Simulation summary

Calculations on CeSnO4 (R-3m, No. 166) (1 + 1 superlattice) with HSE06 yield a calculated band gap of 3.30 eV. Calculations on CuAgAs2S2 (Pmc2_1, No. 26) (1 + 1 superlattice) with HSE06 yield a calculated band gap of 0.63 eV.